When a stack of Al2O3 on In-terminated InAs(001) (interface 2, the lower cation-terminated (001) face of InAs against Al2O3) is calculated with HSE06 hybrid DFT (remark: one small model of the interface; this method missed its lab check), the ΔE_V = E_V(InAs) − E_V(a-Al₂O₃) is 1.83 eV and the electron barrier height from the InAs CBM to the amorphous Al₂O₃ CBM is 3.36 eV.
When a stack of SiO2 on relaxed Si0.75Ge0.25(001) (int. 1) is calculated with r2SCAN meta-GGA (remark: one small model of the interface; the alloy is an ordered stand-in; the same calculation in HSE06 missed its lab check), the ΔE_V = E_V(Si₀.₇₅Ge₀.₂₅) − E_V(a-SiO₂) is 3.56 eV and the electron barrier height from the Si₀.₇₅Ge₀.₂₅ CBM to the amorphous SiO₂ CBM is 2.13 eV.